DFT-r2SCAN run on TlYSeTe(11-20) surface [P-6m2, hexagonal], 4.2 Å film finished: ionization potential = 5.61 eV
HLE17 run on Pt2B [P63/mmc, hexagonal], substitutional Ga impurity at the Pt site, 1 in 16 finished: density of states within about 0.4 eV of the Fermi level = 0.332 states/eV per atom
vdW-DF-cx run on AlTi5Sb2(101) surface [I4/mcm, tetragonal], 4.6 Å film (remark: doubtful: it includes the strain energy of another functional's geometry) finished: surface energy = 1.81 J/m²
GAM run on B2 TiRu [Pm-3m] finished: density of states within about 0.4 eV of the Fermi level = 0.280 states/eV per atom
r2SCAN+SOC run on Nb2Hf3C3N2(001) surface [I4/mmm, tetragonal], 11.3 Å film (remark: doubtful: it includes the strain energy of another functional's geometry) finished: surface energy = 2.18 J/m²
MS-PBEl run on ZnIr2Y3Mg3 [P31m, trigonal], neutral native Zn interstitial, 27-atom cell finished: density of states within about 0.4 eV of the Fermi level = 0.615 states/eV per atom
DFT-r2SCAN run on Zn3Ni8Zr [P3m1, trigonal], neutral Zn vacancy (next to 12 Ni and 4 Zn), 36-atom cell, from the pure elements finished: defect formation energy = 1.91 eV
r2SCAN+rVV10 run on RhNi4 [I4/m], (100) surface, 8.4 Å film finished: net moment = 0.85 μB per atom
EAM (force field) run on Cu2PdAg5Fe [Fmm2, orthorhombic] finished: bulk modulus = 118 GPa
DFT-r2SCAN run on WNb3C4(11-20) surface [R-3m, rhombohedral], 4.7 Å film finished: mean distance to the nearest neighbour = 2.131 Å, distance between the film's outermost nuclei = 3.186 Å, shortest distance between two atoms = 2.063 Å
r2SCAN+rVV10 run on Al2Ti5N3 [R-3m, rhombohedral], substitutional Hf impurity at the Ti site (site 2 of 3), 1 in 20 finished: density of states within about 0.4 eV of the Fermi level = 0.431 states/eV per atom
DFT-HSE06 run on NiRh2MgN [P4/mmm, tetragonal], neutral N vacancy, 30-atom cell, from the pure elements (remark: doubtful: it includes the strain energy of another functional's geometry) finished: defect formation energy = 0.18 eV
rev-vdW-DF2 run on 1T-titanium diselenide, substitutional Fe impurity at the Ti site, 1 in 9 finished: lattice constant a = 3.488 Å, lattice constant c = 6.008 Å, mean distance from the doped site to its 6 nearest neighbours = 2.464 Å, change in volume per atom = -1.528 %
DFT-PBEsol run on Zn6Cu5Pt(001) surface [Immm, orthorhombic], 11.5 Å film finished: surface energy = 1.57 J/m²
DFT (LDA) run on Ti5Sn3 [P63/mcm], La substituting for Ti (15-fold site), 1 in 20 finished: density of states within about 0.4 eV of the Fermi level = 0.983 states/eV per atom
DFT-r2SCAN run on Pb4STe3 [C2/m], (100) surface, 14.5 Å film finished: electron affinity = 4.11 eV
WC run on LaPtGe3 [I4mm], (100) surface, 4.5 Å film (remark: doubtful: it includes the strain energy of another functional's geometry) finished: surface energy = 0.94 J/m²
HISS run on germanium monoxide (GeO), substitutional S impurity at the O site in a sheet, 1 in 16 (remark: doubtful) finished: ionization potential = 6.41 eV
vdW-DF3-opt1 run on Al2AgTl3F10 [Pmm2, orthorhombic] (remark: doubtful: the cell and its end members may not have kept one structure) finished: energy of mixing from Tl2AlF5 and Ag2AlF5 in the I4mm structure = 11.32 meV/atom
DFT-r2SCAN run on Ca2Pt4SnSi3 [P-4m2] finished: density of states within about 0.4 eV of the Fermi level = 0.393 states/eV per atom
DFT (LDA) run on ordered LaCuAl1.5Ga1.5 [C2, monoclinic] finished: calculated band gap = 0.00 eV
SOGGA run on IrCo2Al, (110) film, about 7 Å thick, with Ag for the outermost Al finished: work function = 4.95 eV
DFT-HSE06 run on Al4ZnGeN6 [Cm, monoclinic], neutral Al vacancy (site 1 of 2), 36-atom cell, from the pure elements (remark: doubtful: it includes the strain energy of another functional's geometry) finished: defect formation energy = 9.51 eV
DFT (LDA) run on MnAu2Ag [I-4m2], (100) surface, 6.0 Å film finished: work function = 4.82 eV
PET-OMat-S (machine-learned potential) run on VCuK2Se4(100) surface [Fddd, orthorhombic], 5.5 Å film finished: surface energy = 0.67 J/m²
optB88-vdW run on TcAg2I6 [R-3, rhombohedral], neutral Ag vacancy, 36-atom cell, from the pure elements (remark: doubtful: it includes the strain energy of another functional's geometry) finished: defect formation energy = 0.29 eV
SCAN+rVV10 run on CrRh3 [Pm-3m] finished: density of states within about 0.2 eV of the Fermi level = 0.890 states/eV per atom, mean Fermi velocity = 5.285 10⁵ m/s, spin polarisation near the Fermi level = 24.27 %, largest spin moment on one atom = 2.587 μB
DFT-HSE06 run on HfWN2 [P-6] (remark: doubtful: it includes the strain energy of another functional's geometry) finished: energy of formation = -1.09 eV per atom
DFT (LDA) run on rutile lead dioxide, substitutional Ta impurity at the Pb site, 1 in 8 finished: calculated gap between filled and empty levels = 0.000 eV
HSEsol run on ordered Zr1.25Ti0.75N [Pmm2, orthorhombic], neutral O interstitial, 36-atom cell finished: density of states within about 0.4 eV of the Fermi level = 0.359 states/eV per atom
r2SCAN+SOC run on ordered Hf0.25Zr0.25Ti0.5N [R-3m, rhombohedral] finished: density of states within about 0.4 eV of the Fermi level = 0.387 states/eV per atom
HISS run on V3W [Fm-3m], (110) surface, 10.6 Å film (remark: doubtful: it includes the strain energy of another functional's geometry) finished: surface energy = 3.06 J/m²